[HSE06-D3(BJ)//r2SCAN+rVV10] Cu2O(100) model of the Cu native oxide, with 5.6 bridging OH sites per nm², reaction [C4H9S]* + Ru(tmm)(CO)3 → [C4H9S]Ru(tmm)(CO)2* + CO (Ru(tmm)(CO)3 = tricarbonyl(trimethylenemethane)ruthenium) at a full inhibitor layer of butanethiol (bound by BuSH + OH* → C4H9S* + H2O; 5.6 per nm²), slab cell with a surface area of 1.43 nm² (remark: not checked against measurements; from a constrained structure, not a true saddle): transition-state energy (relative to the separated reactants) = 5.96 eV, activation barrier (from the adsorbed state) = 6.33 eV
[r2SCAN meta-GGA] β-Si3N4, Mg_Si, q = -2: Bader charge of N (one atom 3.4 Å from the defect's centre) = -2.31 e
[r2SCAN + SOC] Cd4 Pt2 Sr1 (P4_2/mnm), r2SCAN lattice parameters and atomic positions: product ρλ of resistivity and mean free path (constant mean free path, along a) = 19.5 ×10⁻¹⁶ Ω m², product ρλ of resistivity and mean free path (constant mean free path, along c) = 12.0 ×10⁻¹⁶ Ω m², product ρλ of resistivity and mean free path (constant mean free path, from the conductivity's mean over directions) = 16.1 ×10⁻¹⁶ Ω m²
[r2SCAN on HSE06 geometries] cubic Y2O3, Va_O, defect charge -1, electron spin 1/2, point symmetry ~C1: net spin on all the O atoms = 0.38 electrons, net spin on all the Y atoms = 0.62 electrons
[ωB97M-V//ωB97X-D3(BJ)] H⁻ formation from gas-phase IrH by electron attachment with loss of atomic Ir (remark: not checked against measurements; includes a large, rough spin-orbit shift): thermochemical threshold energy at 0 K = 2.27 eV
[scalar-relativistic r2SCAN] an isolated pair of neutral Ti and Rb atoms, lowest electronic state found, spin-unrestricted: net number of unpaired spins (2.2 Å apart) = 3, net number of unpaired spins (2.4 Å apart) = 3, net number of unpaired spins (2.6 Å apart) = 3, net number of unpaired spins (2.8 Å apart) = 3
[RPBE] half-Heusler MgPdSb (remark: not checked against measurements): product ρλ of resistivity and mean free path (constant mean free path) = 11.9 ×10⁻¹⁶ Ω m²
[r2SCAN on HSE06 geometries] Ga1 In1 O4 Zn1 (P2/m), Zn_Ga, Ga and Zn ordered in rows, charge 0, spin 1/2, about Cs symmetry, nucleus: O with 1 Ga at 1.94 Å and 2 Zn at 2.07 Å, with the most spin (remark: in a test radical the isotropic part was over 25% off the all-electron value): isotropic ¹⁷O hyperfine coupling a = -71.6 MHz, axial ¹⁷O hyperfine coupling b (A∥ = a + 2b) = -85.1 MHz
[HSE06 on r2SCAN geometries] amorphous In-Ga-Zn oxide (In:Ga:Zn = 10:1:1), In atom (bonded to 6 O; 3.96 Å from the defect) at an O vacancy holding one H (charge +1; as H on metal; the missing O was bonded to 3 In; nearest metals In at 1.9 Å, In at 2.2 Å, In at 2.8 Å, In at 3.3 Å and In at 3.6 Å) (remark: such values missed their lab check, which had only other elements; a learned potential made the glass): quadrupole coupling C_Q of ¹¹⁵In = 173 MHz
[DFT (PBEsol)] tetragonal (P42/nmc) ZrO2 with N on 1.56% of the anion sites and F on 1.56% of the anion sites, Zr32O62NF supercell, zero stress (remark: not checked against measurements): shortest edge of the pseudocubic cell = 5.074 Å, middle edge of the pseudocubic cell = 5.074 Å, longest edge of the pseudocubic cell = 5.181 Å
[r2SCAN meta-GGA] Σ3 (111)[1-10] symmetric tilt CSL boundary in CsCl-type RuAl with Al substituted by P, Al-site substitution at the site of greatest compression, GB area per solute 0.62 nm² (remark: not checked against measurements): segregation energy from a substitutional site in bulk RuAl (negative if bound) = -0.14 eV
[harmonic transition-state theory on rev-vdW-DF2] dissociation of adsorbed MoOI3 into adsorbed MoOI2 and I on Mo(321) (remark: this method missed its lab check on barriers; a bond is so stretched that an adsorbate may be little more than its pieces; the barrier may be too low, as DFT didn't follow the whole path): log10 of the backward rate constant in s⁻¹ (300 °C, per site at unit coverages) = 3.5
[PBEsol on r2SCAN geometries] molybdenum in place of an nickel atom in amorphous Ni50Ta50, mean value over the sites sampled (remark: not checked against measurements; a learned potential made the glass; only 2 sites gave a value; sites were chosen for an easy hop of the host's atom): binding energy to a neighbouring Ni vacancy (positive if they attract) = 0.24 eV
[r2SCAN+rVV10] thiophene adsorbed on bare NiAl(110), molecularly adsorbed at 1.08 per nm²: shortest bond from adsorbate S to surface Ni = 2.20 Å, shortest bond from adsorbate C to surface Ni = 2.09 Å, shortest bond from adsorbate C to surface Al = 2.04 Å, largest change in S-C bond length on adsorption = 0.120 Å, largest change in C-C bond length on adsorption = 0.116 Å, largest change in C-H bond length on adsorption = 0.013 Å
[r2SCAN+rVV10] wurtzite Al0.67Sc0.33N with Ga on 25% of the cation sites, stress-free, one quasi-random Al20Sc16Ga12N48 cell: longitudinal sound speed along c at open circuit = 8.05 km/s
[HSE06 hybrid DFT] rhombohedral YOF (R-3m), interstitial H (remark: a lower state may be missing): highest stable charge = 1 e, lowest stable charge = -1 e
[HSE06 hybrid DFT] quartz (SiO2) (P3_221), F_O, total magnetic moment 0 μB for q = +1 and 1 μB for q = 0 (remark: one charge is never the lowest (negative U); one vibration describes it poorly; from an extrapolated curve; such values missed their lab check): Huang Rhys factor (charge 0, from the geometry of charge +1) = 82
[ωB97M-V/SMD//B3LYP-D4] the aqueous cleavage of the Si-N bond of Si(NHSiH3)2F-NHSiH3 (a cluster model of silicon nitride) by HF with H3O⁺, 3 further explicit waters, etchant at 1 mol/L, its parts already together, associative path (remark: this method missed its lab check): electronic energy of the reactant complex relative to the separated reactants = -39.8 kJ/mol, electronic energy of the first transition state relative to the separated reactants (Si-F forms) = -29.1 kJ/mol, electronic energy of the first intermediate relative to the separated reactants (adduct) = -95.5 kJ/mol, electronic energy of the second intermediate relative to the separated reactants (adduct) = -97.0 kJ/mol, electronic energy of the second transition state relative to the separated reactants (H transfer) = -85.6 kJ/mol, electronic energy of the third intermediate relative to the separated reactants (adduct) = -105.5 kJ/mol
[r2SCAN+rVV10] epitaxial Mo strained to the in-plane lattice of Os(0001), 1 ML film: work function = 5.08 eV, shortest distance from the first layer to substrate Os = 2.67 Å, Bader charge per atom of the first layer = 0.24 e, magnitude of the top layer's Hirshfeld spin moment per atom = 0.00 μB, top layer's d-band centre relative to the Fermi level = 0.00 eV
[r2SCAN+rVV10] adsorbed Co 6-mer on O-modified Ru(0001) (2×2 adlayer, θ = 1/4, hcp threefold sites), energetically best arrangement flat on the substrate (remark: the slab's magnetism may be an artefact): shortest Co-Co distance within the cluster = 2.33 Å, shortest distance to a surface O atom = 2.00 Å, net Bader charge on the cluster = 1.46 e, net Hirshfeld spin moment on the cluster = 12.0 μB, adhesion energy against the free cluster frozen in this shape (positive if bound) = 12.04 eV
[PBEsol + defect scattering theory] Al3 Nb1 (I4/mmm), Mg_Al, 4d Wyckoff site of Al, TiAl3 structure type, Pearson symbol tI8 (remark: not checked against measurements; only the initial slope, as a whole at.% may add far less; may not be converged with the cell's size): residual resistivity in the dilute limit (averaged over directions) = 15.4 μΩ cm per at.%
[scalar-relativistic LDA] an isolated pair of neutral Zr and Lu atoms, lowest electronic state found, relative to the separate atoms (remark: not checked against measurements): interaction energy (2.4 Å apart) = -2.689 eV
[RPBE//rev-vdW-DF2] elementary step SiH3OC(CH3)(CHC(CH3)(O))* → SiH2OC(CH3)(CHC(CH3)(O))* + H* over the Rh(111) slab (remark: a lower, chelated state may have been missed; the path may rise further; the barrier may be far too high, as the path may not begin at the reactant's lowest pose; it probably has a faster way to split; only an estimate, as no saddle converged; a reactant or product has no intact minimum; further bonds break past the saddle; the reactant is unbound in this method, so this means little): activation barrier from the adsorbed reactant = 0.02 eV
[rev-vdW-DF2//r2SCAN+rVV10] initially bare W(110), after adsorbing 21.2 H per nm², reaction 1/2 H2(g) → H(surface), 0.85 nm² cell (remark: r2SCAN+rVV10 missed its lab check): mean reaction energy (from zero up to this coverage) = -0.52 eV, mean reaction energy (from 14.2 per nm² up to this coverage) = -0.14 eV